Computed values

With HSE06 hybrid DFT, we obtain for InNb3O9 [P21] a phonon thermal conductivity in the direction of highest conductivity at 300 K from HSE06 Boltzmann transport calculations of 1.78 W/m-K.

With HSE06 hybrid DFT, we obtain for the lanthanum bismuth oxide La3BiO7 [Cmcm, #63] (temperature: 300) a phonon thermal conductivity in the direction of highest conductivity at 300 K from HSE06 Boltzmann transport calculations of 3.16 W/m-K, a directionally averaged lattice thermal conductivity κL of the isotopically pure crystal at 300 K from the HSE06 phonon BTE of 2.40 W/m-K, a four-phonon scattering rate normalized to the total rate for heat-carrying phonons at 300 K (BTE at the HSE06 level) of 23.2 %, a thermal-conductivity-weighted median phonon mean free path at 300 K from HSE06 BTE calculations of 25.4 nm, a κ_lat (a axis, 300 K, HSE06 BTE) of 1.84 W/m-K and a lattice contribution to the thermal conductivity along b at 300 K (Boltzmann transport, HSE06 hybrid functional) of 2.20 W/m-K.

Calculations on the lithium cadmium tin sulfide Li2CdSnS4 [I-4, #82] with HSE06 hybrid DFT yield a phonon thermal conductivity in the direction of highest conductivity at 300 K from HSE06 Boltzmann transport calculations of 6.79 W/m-K and a ΔκL/κL from natural to isotopically pure composition (HSE06, 300 K) of 3.07 %.

Calculations on orthorhombic MgSiN2 (temperature: 300, grain: 1000) with HSE06 hybrid DFT yield a phonon thermal conductivity in the direction of highest conductivity at 300 K from HSE06 Boltzmann transport calculations of 61.17 W/m-K, a directionally averaged lattice thermal conductivity κL of the isotopically pure crystal at 300 K from the HSE06 phonon BTE of 61.25 W/m-K, a four-phonon scattering rate normalized to the total rate for heat-carrying phonons at 300 K (BTE at the HSE06 level) of 2.1 %, a thermal-conductivity-weighted median phonon mean free path at 300 K from HSE06 BTE calculations of 216.2 nm, a κ_lat (a axis, 300 K, HSE06 BTE) of 53.63 W/m-K and a lattice contribution to the thermal conductivity along b at 300 K (Boltzmann transport, HSE06 hybrid functional) of 61.17 W/m-K. Measurements on it find a thermal conductivity of 21.9 W/(m K) (ceramic).

Calculations on orthorhombic Sr2Ge [Pnma] with HSE06 hybrid DFT yield a phonon thermal conductivity in the direction of highest conductivity at 300 K from HSE06 Boltzmann transport calculations of 1.24 W/m-K.

Calculations on rhombohedral Al4C3 [R-3m, #166] with HSE06 hybrid DFT yield a phonon thermal conductivity in the direction of highest conductivity at 300 K from HSE06 Boltzmann transport calculations of 29.58 W/m-K.

With HSE06 hybrid DFT, we obtain for Mg2Ge3O8 [P63mc] a phonon thermal conductivity in the direction of highest conductivity at 300 K from HSE06 Boltzmann transport calculations of 15.71 W/m-K.

With HSE06 hybrid DFT, we obtain for pyrochlore Y2Ge2O7 [Fd-3m] a phonon thermal conductivity in the direction of highest conductivity at 300 K from HSE06 Boltzmann transport calculations of 6.39 W/m-K.